Computed values

Task: estimate the r²SCAN+rVV10//rev-vdW-DF2 result for the reaction SiF(CH3)3* → SiF(CH3)2* + CH3* on W(110) (remark: the same calculation in rev-vdW-DF2 missed its lab check; a lower path, on which other bonds change too, may exist; only an estimate, as no saddle converged).
Answer: activation barrier from the adsorbed reactant 1.28 eV and energy of the transition state relative to the gas-phase reactant 0.58 eV

Task: estimate the HSE06 on r²SCAN geometries result for an O atom (bonded to 2 In and 2 Zn; to 2 In and 1 Zn without the defect; 1.58 Å from the defect) at an O vacancy (charge +2; the missing O was bonded to 2 In and 1 Zn; nearest metals Zn at 1.5 Å, In at 2.1 Å, Zn at 2.7 Å, In at 2.9 Å and Zn at 3.1 Å) in amorphous In-Zn-O with In:Zn = 2:1 (remark: such values missed their lab check; a learned potential made the glass; the sign means little, as η is near 1).
Answer: quadrupole coupling C_Q of ¹⁷O 4.15 MHz

Task: estimate the PBE0-D3(BJ)//ωB97X-D3(BJ) result for the homogeneous gas-phase protolytic reaction between MoCl4 and CH3SH producing Mo(CH3S)Cl3 and HCl (remark: the same calculation in ωB97M-V missed its lab check on transition metals' reaction enthalpies).
Answer: reaction enthalpy at 298 K 6.2 kJ/mol

Task: estimate the r2SCAN result for Co diffusion in the Ir bulk (remark: this method missed its lab check).
Answer: migration barrier of the pair of substitutional Co and a vacancy on Ir sites 2.41 eV

Q: What does optB88-vdW on rev-vdW-DF2 geometries give for an ordered monolayer of the alcohol C18H38O (R-OH → RO* + ½ H2, R = octadecyl) on pristine (110) face of NiAl (packing density 4.33 molecules/nm², 1 per supercell) (remark: not checked against measurements)?
A: The reaction energy per molecule (from the uncoated surface and the gas, negative if favourable) is -3.14 eV.

Task: estimate the ωB97M-V//r²SCAN+rVV10 result for SiMe3Cl adsorbed on hydroxylated monoclinic ZrO2(001), with 7.5 bridging OH per nm² (coverage 0.93 per nm², intact) (remark: not checked against measurements; at best metastable, as a reacted form is lower in r2SCAN+rVV10).
Answer: adsorption energy (negative if bound) -0.69 eV

Task: estimate the r²SCAN+rVV10 result for an adatom of Cs on free-standing monolayer 2H-WSe2 (remark: depends on the cell's size; not checked against measurements).
Answer: formation energy when neutral (from bcc Cs) -0.82 eV

Q: What does HSE06 ΔSCF on r²SCAN+rVV10 geometries give for a surface O atom (bonded to Si, and to V of the adsorbate; 0.3 Å below the adsorbate-free surface's top heavy atom) beside the adsorbed product of the step O-VCl3* + NH3 → O-VCl2(NH2)* + HCl (earlier: VCl4 binds at O-H and loses Cl as HCl) on (101)-oriented α-cristobalite SiO2 with a single-silanol surface concentration of 4.9 × 10¹⁴ cm⁻² (surface coverage 0.61 nm⁻²) (remark: its lab check passed, but had no case like this; the product may have lower forms)?
A: The core-level O 1s binding energy (from the vacuum level of the adsorbate-free surface, calibrated to one measured line) is 537.33 eV and the core-level O 1s binding-energy shift (relative to the substrate's own line) is -0.62 eV.

Q: What does r²SCAN+rVV10 give for a Cl atom (bonded to Si of the surface) of adsorbed atomic Cl on Si(100)-(2×1), with one H on each dimer atom (coverage 0.85 per nm²) (remark: a bond of the surface opens)?
A: The bond length Cl-Si (to the surface) is 2.08 Å and the height above the adsorbate-free surface's top heavy atom is 1.9 Å.

Q: What does r²SCAN ΔSCF on HSE06 geometries give for an O atom (bonded to 1 Si at 1.60 Å and 1 Al at 1.67 Å with an angle of 140°; bonded to the added Al; 3.7 Å into the amorphous SiO2 from the interface) at a Si dangling bond (backed by three O) with Al in place of the Si (charge 0; 3.2 Å into the amorphous SiO2 from the interface) in a stack of Si(001) with an overlayer of SiO2 (remark: atoms' shifts narrowly missed their lab check; one small model of the interface)?
A: The core-level O 1s binding-energy shift (relative to the mean line inside the amorphous SiO2 without the defect) is -0.51 eV.

Q: What does LAK on r²SCAN geometries give for a Zn atom (bonded to 4 O; 3.82 Å from the defect) at interstitial H (charge -1; as H on metal; nearest metals Zn at 1.7 Å, Zn at 1.7 Å, Zn at 2.6 Å, Zn at 2.7 Å and Zn at 3.0 Å) in a-InGaZnO (In:Ga:Zn = 2:1:3) (remark: such values missed their lab check; a learned potential made the glass; usually not the lowest form at this charge; includes a lasting rearrangement of the glass)?
A: The quadrupole coupling C_Q of ⁶⁷Zn is -16.8 MHz.

Q: What does r²SCAN+rVV10 give for the band of the bend of OH bonded to Al (one mode per cell) at the reacting site after the step O-AlMe(OiPr)* + H2O → O-Al(OH)(OiPr)* + CH4 (earlier: AlMe2(OiPr) monomer binds at O-H and loses Me as CH4) on amorphous InGaZnO4 with 6.9 OH/nm² (1.2 nm² per periodic cell) (remark: such values missed their lab check in r2SCAN+rVV10; one small patch, and a learned potential made the glass; the product may have lower forms)?
A: The harmonic wavenumber is 644 cm-1 and the harmonic wavenumber with D in place of H is 511 cm-1.